Calculated properties

Compound; Space group; System; Theory; Remark; Electron effective mass m* [m₀]; lab value
GaAlN2; P3m1; +3% biaxial strain in the (0001) plane, other dimensions held; vdW-DF2; -; 0.22; -
HgSO4; F-43m; under 6 GPa pressure; TPSS; -; 0.46; -
AsTaO4; Pnna; -; DFT (PBE); doubtful; 0.89; -
Ga2Al2AsSb3; R3m; -; DFT (r2SCAN); -; 0.13; -
ScBi2FeO6; R3; -; DFT (PBE); doubtful; 3.80; -
I2O5; P21/c; -; vdW-DF-C09; -; 0.76; -
Zn3SO2; Cmc21; +0.5% equibiaxial strain in (001); DFT (PBE); -; 0.15; -
H2CdGeO4; Pm; -; revPBE; -; 0.26; -
tetragonal BaTiO3; P4mm; -; DFT (PBE); -; 0.65; electron mass 6.5 m_e (n-type)
ordered Mo0.75W0.25S2; P-6m2; -; r2SCAN+rVV10; -; 0.58; -
HfS3; P21/m; +4.5% equibiaxial strain in (001); DFT-LDA; -; 0.64; -
KSrHfBiO6; F-43m; -1.5% equibiaxial strain in (111); DFT (PBE); doubtful; 0.36; -
cubic perovskite CaSnO3; Pm-3m; -; DFT (PBEsol); -; 0.20; -
Sr2Pb2O3S; Fmm2; -; r2SCAN+rVV10; -; 0.35; -
WMoS3Se; -; free-standing 2D crystal, +1.6% in-plane uniaxial strain perpendicular to the shortest lattice vector; GFN1-xTB (tight binding); -; 0.51; -
LaB3O6; C2; -; LAK; -; 0.84; -